DFT results

Calculations on Ag2B2SeS3 (C2) with the study of doping limits (r²SCAN, against HSE06's band edges) yield an n-type pinning energy below the CBM of 1.74 eV. With r2SCAN meta-GGA, we obtain for Ta4MoC4 (P3m1) a theoretical energy band gap of 0.00 eV. Calculations on In2Ga4O9 (C2/m) with DFT (PBEsol) yield a compression modulus of 151 GPa. Calculations on the AgAsO2 (0 0 1) surface (Pbca) with r2SCAN meta-GGA yield an E_vac − E_VBM of 5.55 eV. With r2SCAN meta-GGA, we obtain for the Mn5Co6Si (1 0 1) surface (Immm) a work function Φ of 4.26 eV. With r²SCAN+U, we obtain for the (0 1 1) surface plane of CaFeO(AsO4) (P212121) (remark: perhaps lowered by a distortion) a surface energy per unit area of 0.87 J m-2. With HSE06 hybrid DFT, we obtain for CaMg2Sc2O6 (Cmcm) a theoretical energy band gap of 5.38 eV. Calculations on the Li2BaPt3 (10-11) surface (P6/mmm) with r2SCAN meta-GGA yield a work function Φ of 2.95 eV. With r²SCAN+rVV10, we obtain for KCrZrS4 (P2/m) a formation energy per atom of -1.53 eV/atom. Calculations on BeHf6N4 (Cmcm) with r2SCAN meta-GGA yield a net magnetic moment μ of 0.00 μB per atom. Calculations on GaNb3O9 (Pmc21) with r²SCANh yield a net magnetic moment μ of 0.00 μB per atom. Calculations on Na2BeB2O5 (C2/c) with DD-RSH-CAM yield an offset of the lowest direct gap above the band gap calculated with DD-RSH-CAM of 0.05 eV. Calculations on Sc5Ge4 (Pnma) with r2SCAN meta-GGA yield an elongation ratio of the Wulff shape of 1.02, an ECS flatness of 1, an area fraction of the dominant facet family in the Wulff shape of 24 %, a Wulff-averaged surface energy of 1.328 J m-2, a formation energy at a particle size of 5 nm of -0.722 eV/atom and a Wadell sphericity of the Wulff polyhedron of 0.96. Calculations on In8Al23BP32 (P-42m) with r²SCANh yield a formation energy per atom of -0.63 eV/atom. With r2SCAN meta-GGA, we obtain for Nb4Mo3Ru (Pmmm) a V/N of 16.5 A^3/atom. Calculations on NbPtSi (Pnma) with r2SCAN meta-GGA yield a formation energy per atom of -0.86 eV/atom. With HSE06 hybrid DFT, we obtain for Gd11YAl20O48 (F222) a theoretical minimum vertical gap between the valence and conduction bands of 5.98 eV and a theoretical band-gap energy (incl. SOC) of 5.96 eV. Calculations on the (1 1 -1) surface plane of Pt8(SO4)7(SeO4) (C2) with r2SCAN meta-GGA (remark: may be polar) yield a surface energy per unit area of 0.74 J m-2. Calculations on the ordered Ta2.5Nb0.5C2 (1 1 -2) surface (C2/m) with r2SCAN meta-GGA yield a surface energy per unit area of 2.26 J m-2. Calculations on AgCrP2Se6 (C2) with HSE06 hybrid DFT yield a theoretical energy band gap of 1.38 eV. With an optimally tuned hybrid (PBE-based, with a spin-orbit correction), we obtain for CuGe2P3 (Cc) a theoretical E_g,dir − E_g,fund (OT hybrid functional) of 0.42 eV. Calculations on Co3Pt4 (I4/mmm) with r2SCAN meta-GGA yield a formation energy per atom of -0.11 eV/atom. With r²SCAN+rVV10, we obtain for KAu6In4 (P-6) a theoretical energy band gap of 0.00 eV. Calculations on Mg2Pd5Pt4 (P-1) with r2SCAN meta-GGA yield a formation energy per atom of -0.41 eV/atom.